| Formula | Symmetry | System | Theory | Remark | Result |
|---|---|---|---|---|---|
| non-resonant production of the fragment ion pair Zr⁺ + OH⁻ by electron impact on gaseous Zr(OH) | - | - | B2GP-PLYP-D3(BJ)//ωB97X-D3(BJ) | not checked against measurements; spin-contaminated; an atom's spin-orbit lowering may be too small | 0 K thermochemical limit for the reaction 9.95 eV |
| gallium monoarsenide (GaAs) | F-43m | intrinsic SF on (111), n = 2×10²⁰ cm⁻³ | PBEsol on r2SCAN geometries | not checked against measurements | fault energy per unit area 48.4 mJ/m² |
| reaction of adsorbed cyclo[C(CH)CCCCHCH] with adsorbed O to adsorbed cyclo[C(C)CCCCHCH] and OH on Ru(10-15) | - | - | optB88-vdW//rev-vdW-DF2 | the same calculation in rev-vdW-DF2 missed its lab check | activation barrier from reactants adsorbed at infinite separation 1.63 eV |
| amorphous oxide of In and Ga in the atomic ratio 2:1 | - | In atom (bonded to 6 O; 3.57 Å from the defect) at interstitial H (charge +1; as a hydroxyl; nearest metals Ga at 2.5 Å, Ga at 2.6 Å, Ga at 2.6 Å, In at 2.8 Å and In at 2.9 Å) | HSE06 on r2SCAN geometries | such values missed their lab check, which had only other elements; a learned potential made the glass; the sign means little, as η is near 1 | ¹¹⁵In quadrupolar coupling constant C_Q -253 MHz |
| BH2Br(ads) → BHBr(ads) + H(ads) on the W(110) surface | - | - | harmonic transition-state theory on RPBE//rev-vdW-DF2 | - | log10 of the forward rate coefficient in s⁻¹ at 200 °C 9.7; log10 of the forward rate coefficient in s⁻¹ at 300 °C 10.4; log10 of the forward rate coefficient in s⁻¹ at 400 °C 11.0; log₁₀(k_−1/s⁻¹), reverse step, per site with θ = 1 for each reacting adsorbate, T = 300 °C 8.1; log10 of the probability of reaction per surface impingement from the gas at 300 °C 0.0 |
| free-standing 2H-MoSe2 monolayer with Co at the Mo site | - | - | hybrid DFT (HSE06) | a charge is only barely stable; such values missed their lab check | double acceptor level (2-/-) above Ev 1.93 eV; double acceptor level (2-/-) below Ec 0.04 eV; (-1/-2) transition level referenced to vacuum -3.79 eV |
| zinc monoselenide (ZnSe) | F-43m | substitutional Li solute on the Zn site at a coherent (111) twin boundary, rotational twin, charge state -1 | DFT (r2SCAN) | - | Bader charge of Li at the site nearest the fault plane 0.87 e; shortest interatomic distance from Li at the site adjacent to the fault plane (closest site) 2.476 angstrom; Bader charge on Li in the bulk-like region far from the fault 0.87 e; dNN(Li) far from the fault 2.472 angstrom |
| gaseous PO2 | - | name: phosphorus dioxide | ωB97M-V without VV10//ωB97X-D3(BJ) | not checked against measurements | average static electronic dipole polarizability 4.28 Å^3 |
| 2H-WS2 | P63/mmc | N on S's site next to a vacancy of S, 2H polytype, at the measured lattice, charge -1, atom: W with 1 N at 1.99 Å and 4 S at 2.39 to 2.41 Å, 2.0 Å from the defect | DFT (r2SCAN) | - | net Bader charge on W in the ground state 1.37 e; W Bader charge variation ΔQ with respect to the perfect lattice -0.01 e |
| pseudomorphic Nb on Rh(110) | - | - | rev-vdW-DF2 | the same calculation in r2SCAN+rVV10 missed its lab check on wetting; the program warned about an electronic state | binding energy per atom of the first monolayer relative to free atoms (positive = bound) 7.95 eV |
| reactant complex of the gas-phase reaction Mo(MeCp)(CO)(NO) + Si(OH)(NH2)3 → MoH(OSi(NH2)3)(MeCp)(CO)(NO) | - | singlet; second reactant: a molecular model of a silanol on nitride; surface modeled: silicon nitride | PBE0-D3(BJ)//ωB97X-D3(BJ) | not checked against measurements | ΔH_298 with respect to the isolated reactants -162.7 kJ mol⁻¹ |
| Rh(CH2CHCH)* → Rh* + CH2CHCH* step on aluminum/rhodium-terminated RhAl(110) | - | - | RPBE//rev-vdW-DF2 | this method puts whole depositions too far uphill | energy of reaction with all species adsorbed separately 0.62 eV |
| monoclinic P21/c phase of ZrO2 with 6.25% of its cations replaced by Sr, one adjacent cation plane after another along the c axis of the polar phase, and 3.12% of its O atoms removed for charge neutrality | - | fully relaxed Zr30Sr2O62 supercell | DFT (r2SCAN) | not checked against measurements | pseudocubic short-axis length 5.197 angstrom; intermediate edge length of the pseudocubic cell 5.236 angstrom; longest pseudocubic lattice parameter 5.339 angstrom |
| amorphous indium gallium zinc oxide with an atomic ratio of In:Ga:Zn = 4:2:3 | - | Zn atom (bonded to 4 O at 1.86 to 2.13 Å), defect-free, melt-quenched sample 6 | LAK on r2SCAN geometries | such values missed their lab check; a learned potential made the glass | C_Q (e²qQ/h) of ⁶⁷Zn 30.9 MHz |
| ordered In0.75Al0.25As | P-43m | tantalum in an interstitial position (Ta_i), atomically ordered alloy | hybrid DFT (HSE06) | a lower state may be missing; a charge may not be stable; this method missed its lab check on levels | ZPL position for hole capture by a center of charge +2 0.66 eV; E_rel (h⁺ capture at q = +2) 0.38 eV; average vibrational quantum for hole capture by a center of charge +2 17 meV; lower bound on the HR factor for hole capture at charge +2 22.0; classical hole capture barrier (q = +2) 0.05 eV |
| reaction Al(dmap)(CH3)2* → Al(CH3)2* + dmap* on Al-terminated θ-CuAl2(001) | - | dmap: 1-dimethylamino-2-propoxide | harmonic transition-state theory on optB88-vdW//rev-vdW-DF2 | the same calculation in rev-vdW-DF2 missed its lab check on barriers | log10 of the forward rate coefficient in s⁻¹ at 200 °C 1.6; log10 of the forward rate coefficient in s⁻¹ at 300 °C 3.5; log10 of the forward rate coefficient in s⁻¹ at 400 °C 4.8; log₁₀(k_−1/s⁻¹), reverse step, per site with θ = 1 for each reacting adsorbate, T = 300 °C 6.5; log10 of the probability of reaction per surface impingement from the gas at 300 °C -0.4 |
| aqueous [B(H3SiO4)(OH)3]⁻ | - | tetrahedral, singlet, ligand bound by 1 O, protonated at O ×3; ligand, in any protonation state: silicate | B3LYP-D4/C-PCM with no outer waters | - | highest vibrational wavenumber in the harmonic approximation 3828 cm^-1 |
| Ge(111), with one Cl on each top Ge atom | - | recoil ejection of Cl from the surface, kick along the outward normal to the Cl atom, which has 1 Cl-Ge bond to the surface and is outermost, 1.25 nm² cell at 0 K, one trajectory after a recoil of 3.943 eV | r2SCAN molecular dynamics | - | E_kin,⊥ of the Cl atom at 13.38 fs 2.83 eV; E_kin,⊥ of the Cl atom at 25.88 fs 1.82 eV; E_kin,⊥ of the Cl atom at 45.57 fs 0.92 eV; E_kin,⊥ of the Cl atom at 71.47 fs 0.54 eV; E_kin,⊥ of the Cl atom at 102.73 fs 0.36 eV |
| transition state for the oxidative addition reaction Co(CH2CHCH2)(CO)2 + H2 → CoH2(CH2CHCH2)(CO)2 in the gas phase | - | 2-step reaction in the singlet state, step 1 | ωB97X-D3(BJ) | - | breaking H–H bond length 0.77 angstrom; breaking H–H bond order from Mayer analysis 0.93; bond distance d_Co–H of the shorter bond created by the reaction 2.20 angstrom; Mayer BO of the shorter Co-H bond created by the reaction 0.06; internuclear distance R(Co–H) for the longer bond formed on going from reactants to products 2.59 angstrom; cobalt–hydrogen Mayer bond order for the longer bond formed during the reaction 0.05 |
| gaseous [(CuI)2]⁻ | - | doublet, rearranged, anion of: copper monoiodide dimer | ωB97X-D3(BJ) | - | lowest Hirshfeld spin population on a single I atom 0.02; maximum Hirshfeld spin population on a single I atom 0.11 |
| 4H-carborundum | P6_3mc | oxygen substituting for carbon (O_C), 4H polytype, charge +1, spin 1/2, on the hexagonal site of C, about Cs symmetry, nucleus: C with 4 Si at 1.85 to 1.88 Å, 1.85 Å from the atom with the most spin | r2SCAN on HSE06 geometries | in a test radical the isotropic part was over 25% off the all-electron value | ¹³C isotropic hyperfine parameter a_iso 5.18 MHz; ¹³C anisotropic hyperfine parameter b (A∥ = a + 2b) 3.41 MHz |
| B20 ruthenium monosilicide | - | germanium substituting for silicon (Ge_Si) | DD-RSH-CAM | this method missed its lab check | only stable charge state q 0.00 e |
| gas-phase dissociative ionization e⁻ + SiF(OMe) → Si(OMe) + F⁺ + 2 e⁻ | - | - | PBE0-D3(BJ)//ωB97X-D3(BJ) | not checked against measurements | 0 K thermochemical limit for the reaction 23.73 eV |
| AlP | F-43m | Sc on Al's site at the intrinsic stacking fault on (111), charge 0, relative to its site in the bulk | HSE06 on r2SCAN geometries (VASP) | not checked against measurements | segregation energy in a hexagonally stacked layer 0.4 Å from the fault centre towards the cation face -0.079 eV; relative energy of the site in a hexagonally stacked layer 2.8 Å from the fault centre towards the anion-terminated face -0.031 eV |